Calculated properties

Compound	Space group	Case	Functional	Energy per atom referenced to the P4mm structure [meV per atom]
cubic perovskite lead titanium oxide	-	Pmmm prior to relaxation	r²SCAN	30.97
orthorhombic SrTiO₃ (strontium titanium oxide)	Amm2	-	PET-OMAD-S (machine-learned potential)	-0.20